Calculated properties

Compound; Space group; System; Theory; Remark; Result
α-Al2O3 (0001) (hydroxylated, bridging OH: 15.3 nm⁻²); -; "C atom (in a molecule with no bond to the surface; bonded to H, O and C) of intact adsorbed benzaldehyde, adsorbate coverage of 0.73 per nm²"; r²SCAN ΔSCF on r²SCAN+rVV10 geometries; not checked against measurements; initial-state part of the C 1s shift (relative to C bonded to H, O and C in gaseous benzaldehyde) 0.06 eV
0.25 ML O(hcp)/Ru(0001)-(2×2); -; "C atom (bonded to 3 H and C; one of 2 alike) of intact adsorbed SiH3(NEt2), adsorbate coverage of 0.99 per nm²"; r²SCAN ΔSCF on r²SCAN+rVV10 geometries; "not checked against measurements; at best metastable, as a reacted form is lower"; initial-state part of the C 1s shift (relative to C bonded to 3 H and C in gaseous SiH3(NEt2), after adding the adsorbate-free surface's work function) 0.65 eV
clean NiAl(110) slab; -; "C atom (bonded to 3 H and C; 3.7 Å above the adsorbate-free surface's top heavy atom) of intact adsorbed iPrOH, adsorbate coverage of 1.08 per nm²"; r²SCAN ΔSCF on r²SCAN+rVV10 geometries; not checked against measurements; initial-state part of the C 1s shift (relative to C bonded to 3 H and C in gaseous iPrOH, a mean over 2 such atoms, after adding the adsorbate-free surface's work function) 1.32 eV
GaN(0001), with NH2 on three in four of the top Ga atoms and NH3 on the rest; -; "C atom (in CHO2, which has no bond to the surface; bonded to H and 2 O) of reacted HCOOH (split into CHO2 (with no bond to the surface) and H (on N)), coverage 0.95 per nm²"; r²SCAN ΔSCF on r²SCAN+rVV10 geometries; "not checked against measurements; the slab has an unscreened polarization field; other products may be lower"; initial-state C 1s binding-energy shift referenced to C with one H and 2 O neighbors in gas-phase HCOOH -2.27 eV
F/a-HfO2 at 6.7 F atoms nm⁻²; -; C atom (bonded to 2 O) of intact adsorbed CO2, adsorbate coverage of 0.84 per nm²; r²SCAN ΔSCF on r²SCAN+rVV10 geometries; "not checked against measurements; one small patch, and a learned potential made the glass; the surface is metastable, as it has a lower form; a bond of the surface opens"; initial-state contribution to the C 1s core-level shift relative to C bonded to 2 O in gas-phase CO2 1.44 eV
La2O3(0001) (hexagonal, hydroxylated, 10.0 OH/nm²); -; "C atom (in CH4AlO; bonded to 3 H and Al) of the adsorbed product of the step O-AlMe2* + H2O → O-AlMe(OH)* + CH4 (earlier: AlMe3 monomer binds at O-H and loses Me as CH4), adsorbate coverage of 0.83 per nm²"; r²SCAN ΔSCF on r²SCAN+rVV10 geometries; "not checked against measurements; one of several forms of this termination; the surface is metastable, as it has a lower form; the product may have lower forms"; initial-state contribution to the C 1s core-level shift relative to C bonded to 3 H and Al in gas-phase AlMe3 -0.74 eV
clean TiN(100) slab; -; "C atom (in C10H24N3W; bonded to N and 3 C; one of 2 alike) of the adsorbed product of the step W(NtBu)2(NMe2)2 → W(NtBu)2(NMe2)* + NMe2*, adsorbate coverage of 0.86 per nm²"; r²SCAN ΔSCF on r²SCAN+rVV10 geometries; "not checked against measurements; the product may have lower forms"; initial-state part of the C 1s shift (relative to C bonded to N and 3 C in gaseous W(NtBu)2(NMe2)2, after adding the adsorbate-free surface's work function) -0.06 eV
SiO2/4H-SiC(11-20) interface; -; "C atom (bonded to 3 Si at 1.77 to 1.78 Å; 2.1 Å from the defect's centre; 5.5 Å into the 4H-SiC from the interface) at a Si vacancy (charge -3; spin moment 1 μB; 3.8 Å into the 4H-SiC from the interface) in a stack"; PBEsol ΔSCF on HSE06 geometries; "atoms' shifts narrowly missed their lab check; one small model of the interface"; "C 1s core-level shift in the initial-state approximation, relative to the average for atoms inside the 4H-SiC in the absence of the defect -2.52 eV; C 1s CLS, final-state part (ref. mean line inside defect-free 4H-SiC) -0.35 eV"
adsorbate-free Ir (111) facet; -; "C atom (in C8H20N2Si; bonded to 3 H and C; one of 6 alike) of reacted SiH2(NHtBu)2 (split into C8H20N2Si (on Ir) and 2 × H (on Ir)), adsorbate coverage of 0.63 per nm²"; r²SCAN ΔSCF on r²SCAN+rVV10 geometries; "not checked against measurements; other products may be lower"; initial-state part of the C 1s shift (relative to C bonded to 3 H and C in gaseous SiH2(NHtBu)2, after adding the adsorbate-free surface's work function) 1.32 eV
Si2N2O; Cmc21, orthorhombic; nitrogen-site carbon next to nitrogen-site carbon (CN–CN), charge +2, atom: C with 1 C at 1.42 Å and 3 Si at 1.88 to 1.94 Å, part of the defect; r²SCAN ΔSCF; such values missed their lab check; C 1s BE shift due to initial-state effects, relative to the C-on-N defect at q = -1 5.69 eV
4H-SiC; -; silicon-site palladium (PdSi), 4H polytype, charge +2, on the Si site with 4 C at 1.89 to 1.90 Å, atom: C with 3 Si at 1.90 Å and 1 Pd at 2.02 Å, 2.0 Å from the defect; r²SCAN ΔSCF; such values missed their lab check; initial-state contribution to the C 1s core-level shift relative to the same site in the perfect crystal 2.20 eV
adsorbate-free Al (111) facet; -; "C atom (in C4H10AlO; bonded to 3 H and C; one of 2 alike) of the adsorbed product of the step AlMe2(OiPr) → AlMe(OiPr)* + Me*, adsorbate coverage of 0.91 per nm²"; r²SCAN ΔSCF on r²SCAN+rVV10 geometries; "not checked against measurements; the product may have lower forms"; initial-state part of the C 1s shift (relative to C bonded to 3 H and C in gaseous AlMe2(OiPr), after adding the adsorbate-free surface's work function) 0.95 eV
adsorbate-free Mo (110) facet; -; "C atom (bonded to 3 H and C; one of 8 alike) of intact adsorbed Ta(NtBu)(NEt2)3, adsorbate coverage of 0.65 per nm²"; r²SCAN ΔSCF on r²SCAN+rVV10 geometries; not checked against measurements; initial-state part of the C 1s shift (relative to C bonded to 3 H and C in gaseous Ta(NtBu)(NEt2)3, a weighted mean over 9 such atoms, after adding the adsorbate-free surface's work function) 1.77 eV
bare Ge(100) slab with p(2×2) dimer buckling; -; C atom (bonded to 2 C and O) of intact adsorbed hexafluoroacetylacetone (enol), adsorbate coverage of 0.78 per nm²; r²SCAN ΔSCF on r²SCAN+rVV10 geometries; not checked against measurements; initial-state part of the C 1s shift (relative to C bonded to O and 2 C in gaseous Hhfac, 1.23, 1.43 and 1.54 Å from its heavy neighbours) -1.32 eV
hydroxylated α-cristobalite SiO2(101) (single silanols, 4.9 OH/nm²); -; "C atom (in C6H18Cl2GeSbSi2; bonded to 3 H and Si; one of 6 alike) of the adsorbed product of the step O-GeCl3* + Sb(SiMe3)3 → O-GeCl2(Sb(SiMe3)2)* + SiMe3Cl (earlier: GeCl4 binds at O-H and loses Cl as HCl), adsorbate coverage of 0.61 per nm²"; r²SCAN ΔSCF on r²SCAN+rVV10 geometries; "not checked against measurements; the product may have lower forms"; initial-state part of the C 1s shift (relative to C bonded to 3 H and Si in gaseous Sb(SiMe3)3) 0.61 eV